Simulation summary

Crystal & Space group & System & Method & Remark & Result & measured \\
\hline
InTe & No. 187 & - & r2SCAN+rVV10 & - & formation energy per atom -0.4 eV/atom & InTe (I4/mcm): formation enthalpy = -17.2 kcal/mol (298 K) \\
Ba$_{11}$PbBi$_{8}$W$_{4}$O$_{36}$ & No. 1 & element: O, temperature: 1200, vacancies: 2 & PET-MAD corrected by r2SCAN, by classical dynamics & - & log₁₀ D$_{tr}$ of O (or upper bound) at 1200 K for a vacancy fraction of 2% on its sublattice (classical MD, DFT-corrected potential) -7.14 cm²/s; log O-ion conductivity (or upper bound) at 1200 K with 2% O vacancies -1.76 log₁₀ of S/cm & - \\
IrTa$_{3}$Sb$_{12}$O$_{32}$ & No. 1 & - & r²SCAN & the magnetic order is undecided & maximum magnetic moment on an individual atom 0.77 μ_B; saturation magnetic polarisation J$_{s}$ 0.04 T & - \\
W$_{2}$Pt$_{2}$C & No. 164 & - & r²SCAN & - & shear modulus of elasticity 76 GPa; E 209 GPa & - \\
Zn$_{2}$Ge$_{3}$O$_{8}$ & No. 9 & (112) surface plane & r²SCAN & - & surface formation energy 1.2 J/m2 & - \\
Li$_{4}$Ba$_{3}$SrP$_{4}$ & No. 164 & (0001) surface plane & r²SCAN & may be polar & surface formation energy 1.3 J/m2 & - \\
Fe$_{3}$Zn & No. 225 & - & OFR2 & - & net spin moment 1.8 μB per atom & - \\
Si$_{27}$As$_{4}$ & No. 217 & (310) surface plane & r²SCAN & may be polar & surface formation energy 1.5 J/m2 & - \\